Within HISS, C substituting for Si close to the interface between SiO2 and 4H-SiC(1-100) (2.7 Å deep in the a-SiO2 layer measured from interface 1, bonded to 4 O) (remark: one site in one model; one charge is only metastable; the same calculation in HSE06 missed its lab check) is found to have a thermodynamic transition level ε(0/-2) relative to the 4H-SiC valence band maximum of 3.84 eV.